| Compound | Case | Functional | Remark | Shortest bond length Si-N [Å] | Longest bond length Si-N [Å] | Bond length Si-N (to the adsorbate) [Å] |
|---|---|---|---|---|---|---|
| pristine β-Si3N4(0001) | surface Si atom (bonded to 3 N, and to N of the adsorbate; 0.3 Å below the adsorbate-free surface's top heavy atom) beside intact adsorbed NH3, θ = 0.67 nm⁻² | r2SCAN+rVV10 | the surface is metastable, as it has a lower form | 1.62 | 1.80 | 1.84 |